* BaLa2Ir (R-3m), -1% biaxial strain in the (0001) plane: DFT (r2SCAN) volume per atom 40.8 Å³ per atom
* Mn2Rh3Ge (P-3m1), at 3 GPa: DFT (r2SCAN) electronic density of states near the Fermi level (within about 0.2 eV) 0.250 states/eV per atom, spin polarization near the Fermi level 55.28 %, highest spin moment of any atom 3.921 μ_B, local orbital moment on the most magnetic species 0.014 μ_B
* CaIrFeGe2 (I-4m2): DFT-LDA electronic density of states near the Fermi level (within about 0.2 eV) 0.696 states/eV per atom, spin polarization near the Fermi level -32.98 %, highest spin moment of any atom 0.423 μ_B
* In$_5$C$_3$As (P6$_3$mc): DFT (PBEsol) reflectivity at 589 nm 40.82 %, index of refraction n for 589 nm light 3.939, extinction coefficient at 589 nm 1.493, index of refraction n for 193 nm light 1.474, extinction coefficient at 193 nm 2.350
* V$_3$Mo$_5$ (P4/mmm): DFT (r2SCAN) (remark: doubtful: two programs disagree under PBEsol) index of refraction n for 589 nm light 3.911, extinction coefficient at 589 nm 3.762, extinction coefficient at 193 nm 2.973
* zirconium germanate (C2/m): DFT (PBEsol) formation energy from the elements -2.57 eV atom⁻¹
* C$_{17}$H$_{22}$B$_{10}$ (P-1), at 1 GPa: HSE06+D3(BJ) calculated smallest valence-to-conduction band gap at the same k-point 2.676 eV
* Sr$_2$ZnPAs (Cmc2$_1$), at 4 GPa: DFT (PBEsol) effective mass of electrons 0.30 m₀
* W$_3$GeSi$_5$ (I4mm): SevenNet-l3i5 (machine-learned potential) polycrystalline shear modulus in the Voigt-Reuss-Hill approximation 94.68 GPa, Hill-averaged Young's modulus 247.8 GPa, stiffness matrix element C11 287.5 GPa, stiffness matrix element C12 224.0 GPa, stiffness matrix element C13 103.9 GPa, stiffness matrix element C33 515.6 GPa
* SrMnWO$_6$ (P312): DFT (r2SCAN) Debye temperature from elastic wave velocities 409.1 K
* ordered LaP$_{0.25}$Sb$_{0.25}$As$_{0.5}$ (Cmmm), -0.75% biaxial strain in the (001) plane: DFT (r2SCAN) unit-cell parameter a 8.791 angstrom, length of lattice vector b 12.41 angstrom, c-axis lattice parameter 4.439 angstrom, volumetric mass density 5.884 g cm⁻³, mean nearest-neighbor separation 3.068 angstrom, shortest Sb–neighbor distance in the first coordination shell 3.188 angstrom
* Zr8Cu2AsP (P4/m), at 20 GPa: DFT (r2SCAN) change in cell volume -11.90 %
* WRhCoCu (F-43m): hybrid DFT (HSE06) electronic density of states near the Fermi level (within about 0.2 eV) 0.484 states/eV per atom, spin polarization near the Fermi level 74.71 %, highest spin moment of any atom 1.697 μ_B
* PdCo$_3$GeSi$_3$ (R3), at 10 GPa: DFT (PBEsol) electronic density of states near the Fermi level (within about 0.2 eV) 0.425 states/eV per atom
* C$_2$As$_2$F$_{12}$N$_2$Te$_4$ (P2$_1$/c), at 4 GPa: BEEF-vdW (remark: doubtful) directionally averaged hole effective mass (harmonic mean) 2.663 m₀
* γ-manganese sulfide, at 6 GPa: mBEEF (remark: not the ground state) electronic density of states near the Fermi level (within about 0.2 eV) 0.475 states/eV per atom, mean magnitude of the group velocity on the Fermi surface 2.308 10⁵ m/s, spin polarization near the Fermi level -7.71 %, highest spin moment of any atom 0.829 μ_B [experimental value: MnS (wurtzite, P63mc) at ambient pressure: ordered moment = 5 μB (for Mn)]